La2Ga3Al2 in Cmcm | DFT (r2SCAN) | mean Bader basin volume (La) 23.8 Å³ | mean Bader basin volume (Ga) 25.2 Å³ | mean Bader basin volume (Al) 17.6 Å³
monoclinic Li(H2S)(SH) in #12 | r2SCAN+rVV10 | mean Bader basin volume (Li) 3.7 Å³ | mean Bader basin volume (H) 6.6 Å³ | mean Bader basin volume (S) 35.3 Å³
orthorhombic BaIr2Zn3 in #63 | DFT (r2SCAN) | mean Bader basin volume (Ba) 26.1 Å³ | mean Bader basin volume (Ir) 22.9 Å³ | mean Bader basin volume (Zn) 14.9 Å³
triclinic Li2CrV(P2O7)2 in #1 | r2SCAN+U | mean Bader basin volume (Li) 3.5 Å³ | mean Bader basin volume (Cr) 7.7 Å³ | mean Bader basin volume (V) 8.0 Å³ | mean Bader basin volume (P) 2.8 Å³ | mean Bader basin volume (O) 15.7 Å³
Th3P4-type Nd3S4 | DFT (r2SCAN) | mean Bader basin volume (Nd) 18.8 Å³ | mean Bader basin volume (S) 25.5 Å³
rhombohedral ZrTa2Mn9 in #166 | DFT (r2SCAN) | mean Bader basin volume (Zr) 15.1 Å³ | mean Bader basin volume (Ta) 17.1 Å³ | mean Bader basin volume (Mn) 14.0 Å³
AlSnBrCl4 in C2/m | r2SCAN+rVV10 | mean Bader basin volume (Al) 4.6 Å³ | mean Bader basin volume (Sn) 24.4 Å³ | mean Bader basin volume (Br) 38.8 Å³ | mean Bader basin volume (Cl) 35.5 Å³
hexagonal Ti2Ge in #194 | DFT (r2SCAN) | mean Bader basin volume (Ti) 12.2 Å³ | mean Bader basin volume (Ge) 22.5 Å³
tetragonal ZrNbMn in #107 | DFT (r2SCAN) | mean Bader basin volume (Zr) 17.6 Å³ | mean Bader basin volume (Nb) 20.4 Å³ | mean Bader basin volume (Mn) 17.7 Å³
monoclinic Tl2Mg3Br8 in #12 | r2SCAN+rVV10 | mean Bader basin volume (Tl) 33.3 Å³ | mean Bader basin volume (Mg) 6.0 Å³ | mean Bader basin volume (Br) 38.2 Å³
hexagonal LiCo6P4 in #187 | DFT (r2SCAN) | mean Bader basin volume (Li) 3.2 Å³ | mean Bader basin volume (Co) 10.1 Å³ | mean Bader basin volume (P) 14.1 Å³
trigonal Cs3ClF2 in #164 | r2SCAN+rVV10 | mean Bader basin volume (Cs) 36.4 Å³ | mean Bader basin volume (Cl) 36.8 Å³ | mean Bader basin volume (F) 18.2 Å³
Sr4Fe3InO12 in Im-3m | r2SCAN+U | mean Bader basin volume (Sr) 15.6 Å³ | mean Bader basin volume (Fe) 6.6 Å³ | mean Bader basin volume (In) 10.1 Å³ | mean Bader basin volume (O) 12.2 Å³
ZrRuSn in P4/nmm | DFT (r2SCAN) | mean Bader basin volume (Zr) 15.7 Å³ | mean Bader basin volume (Ru) 19.1 Å³ | mean Bader basin volume (Sn) 26.4 Å³
Sr2Mg2Ag15 in R-3m | DFT (r2SCAN) | mean Bader basin volume (Sr) 20.1 Å³ | mean Bader basin volume (Mg) 8.8 Å³ | mean Bader basin volume (Ag) 21.8 Å³
tetragonal MgRhAuIn in #99 | DFT (r2SCAN) | mean Bader basin volume (Mg) 5.4 Å³ | mean Bader basin volume (Rh) 22.0 Å³ | mean Bader basin volume (Au) 24.8 Å³ | mean Bader basin volume (In) 16.0 Å³
orthorhombic Ta3Mo2B6 in #65 | DFT (r2SCAN) | mean Bader basin volume (Ta) 11.8 Å³ | mean Bader basin volume (Mo) 13.4 Å³ | mean Bader basin volume (B) 8.5 Å³
cubic K6CdF8 in #225 | DFT (r2SCAN) | mean Bader basin volume (K) 19.5 Å³ | mean Bader basin volume (Cd) 14.5 Å³ | mean Bader basin volume (F) 17.3 Å³
Y2NiB4O10 in P21/c | r2SCAN+U | mean Bader basin volume (Y) 11.9 Å³ | mean Bader basin volume (Ni) 8.8 Å³ | mean Bader basin volume (B) 1.2 Å³ | mean Bader basin volume (O) 11.6 Å³
LaRhPdSnSb in P4/nmm | DFT (r2SCAN) | mean Bader basin volume (La) 22.8 Å³ | mean Bader basin volume (Rh) 20.3 Å³ | mean Bader basin volume (Pd) 22.6 Å³ | mean Bader basin volume (Sn) 22.3 Å³ | mean Bader basin volume (Sb) 22.7 Å³
Er2Os3Ga10 in P4/mbm | DFT (r2SCAN) | mean Bader basin volume (Er) 15.1 Å³ | mean Bader basin volume (Os) 21.2 Å³ | mean Bader basin volume (Ga) 15.3 Å³
monoclinic C3H5KO4 in #14 | r2SCAN+rVV10 | mean Bader basin volume (K) 19.5 Å³ | mean Bader basin volume (H) 4.4 Å³ | mean Bader basin volume (C) 6.0 Å³ | mean Bader basin volume (O) 16.0 Å³
cubic LaAgZnAl in #216 | DFT (r2SCAN) | mean Bader basin volume (La) 21.3 Å³ | mean Bader basin volume (Ag) 23.4 Å³ | mean Bader basin volume (Zn) 20.4 Å³ | mean Bader basin volume (Al) 19.8 Å³
orthorhombic Ra2US4 in #55 | r2SCAN+rVV10 | mean Bader basin volume (Ra) 31.4 Å³ | mean Bader basin volume (U) 20.6 Å³ | mean Bader basin volume (S) 33.1 Å³